Simulation summary

## fluorine-passivated β-Ga₂O₃(010) with 11.6 fluorine atoms per nm², reaction Ga* + 3 F* + 2 CH3CN(g) → Ga vacancy + GaF3(CH3CN)2(g) at a top Ga atom (originally bonded to 3 F and 2 O), 1.37 nm² cell
rev-vdW-DF2//r2SCAN+rVV10 results
remark: not checked against measurements; the surface is metastable, as it has a lower form
overall reaction energy, normalised to the number of atoms removed: 2.55 eV

## In_Hf at the 180° domain wall on (010) in polar orthorhombic Hf₀.₅Zr₀.₅O₂ (space group Pca2_1), with the tetragonal pattern reversed and the polar layers in register, which is locally Pbca, cations ordered in planes that alternate along c, charge -1, defect at (0, 0, 0) of the non-polar parent's cell, one defect per 53 Å² of wall, wall moving with oxygen crossing the cation plane
r2SCAN on r2SCAN+rVV10 geometries results
remark: not checked against measurements; uncorrected for its images' field, which can attract the wall
migration barrier for the domain-wall step through the defect, easier direction: 0.891 eV
Ea for the wall step through the defect, harder direction: 0.918 eV
Ea for domain-wall motion past the defect (overall, easy direction): 0.892 eV
overall activation energy for the domain wall to cross the defect, harder direction: 0.918 eV

## hydroxylated cubic bixbyite In₂O₃(111) at a bridging OH coverage of 3.4 per nm², band of the Hf-O stretch of O bonded to Hf and three In (mixed with the skeletal bend at In bonded to six O; one mode per cell) at the reacting site after the step O-H* + HfCl4 → O-HfCl3* + HCl, 1.8 nm² cell
rev-vdW-DF2 results
remark: not checked against measurements; noisy force constants; the product may have lower forms
IR intensity per cell from the dynamic dipole normal to the surface: 110 km/mol

## a-Al₂O₃/a-In₃GaZn₂O₈ stack, In atom (bonded to 6 O at 2.14 to 2.24 Å; 2.8 Å into the amorphous In3GaZn2O8 from the interface) in a stack
HSE06 ΔSCF results
remark: atoms' shifts narrowly missed their lab check; one small model of the interface
In 3d XPS peak shift towards higher binding energy from the average position inside the amorphous In₃GaZn₂O₈: -0.18 eV

## reaction 5 TiSi(s) + Si2Cl6(g) → 7/2 TiSi2(s) + 3/2 TiCl4(g)
RPBE//rev-vdW-DF2 results
remark: this method missed its lab check, putting depositions too far uphill
reaction energy (electronic): -1.03 eV
ΔG_rxn (200 °C, each gas at 1 bar): -1.54 eV
ΔG_rxn (300 °C, each gas at 1 bar): -1.64 eV
ΔG_rxn (400 °C, each gas at 1 bar): -1.73 eV

## amorphous InGaZnO₄ with a low mass density of 4.75 g cm⁻³, In atom (bonded to 4 O; to 5 O without the defect; 2.45 Å from the defect) at an O vacancy (charge 0; the missing O was bonded to 2 In and 1 Ga; nearest metals Ga at 1.6 Å, In at 1.8 Å, In at 2.4 Å, Ga at 3.4 Å and In at 3.6 Å)
HSE06 on r2SCAN geometries results
remark: such values missed their lab check, which had only other elements; a learned potential made the glass
C_Q (e²qQ/h) of ¹¹⁵In: -219 MHz

## Ta3AlC2 (P63/mmc), (10-11) top surface, current in that plane and perpendicular to [-12-10], single crystal with fully diffuse surfaces
r2SCAN + a Boltzmann size-effect model results
remark: not checked against measurements; its bulk resistivity comes from a calculation that missed its lab check
line resistivity at 295 K (5 nm CD, aspect ratio 1): 217 uOhm cm
line resistivity at 295 K (10 nm CD, aspect ratio 1): 127 uOhm cm
line resistivity at 295 K (20 nm CD, aspect ratio 1): 81.0 uOhm cm

## clean (0001) face of Al₂O₃ in the alpha phase, N atom (bonded to 2 C, and to Al of the surface) of intact adsorbed pyridine, coverage 0.73 per nm²
r2SCAN ΔSCF on r2SCAN+rVV10 geometries results
remark: less sure, as electrons probably drifted into a level that the hole pulls down
BE(N 1s) relative to E_vac of the surface prior to adsorption (single-line experimental calibration): 405.99 eV

## (101)-oriented α-cristobalite SiO₂ with single ≡Si–OH groups at a surface concentration of 4.9 nm⁻², MoOCl4 adsorbed, 1.63 nm² cell
HSE06-D3(BJ)//r2SCAN+rVV10 results
remark: not checked against measurements
molecular adsorption energy, E(surface + molecule) − E(surface) − E(molecule): -1.00 eV

## O⁻ + IrF dissociation channel of isolated IrOF⁻
ωB97M-V//ωB97X-D3(BJ) results
remark: not checked against measurements; unsure, as CCSD(T) disagrees; includes a large, rough spin-orbit shift
energy of dissociation at 0 K: 6.51 eV

## one Au atom on free-standing pristine monolayer 1T-PtS2
HSE06+rVV10 on r2SCAN+rVV10 geometries results
remark: the same calculation in r2SCAN+rVV10 missed its lab check
Eb at the lowest-energy site, relative to the free atom (positive = bound): 1.15 eV
energy of the transition state for crossing the sheet, with the free atom as zero: 1.81 eV

## the reaction C6H6* + O* → cyclo[CCHCHCHCHCH]* + OH* on Mo(110)
harmonic transition-state theory on RPBE//rev-vdW-DF2 results
log10 of the forward rate coefficient in s⁻¹ per surface site at 200 °C, for unit coverages of the reactants: -3.0
log10 of the forward rate coefficient in s⁻¹ per surface site at 300 °C, for unit coverages of the reactants: -0.3
log10 of the forward rate coefficient in s⁻¹ per surface site at 400 °C, for unit coverages of the reactants: 1.7
log10 of the reverse rate coefficient in s⁻¹ per surface site at 300 °C, for unit coverages of the reacting species: 11.6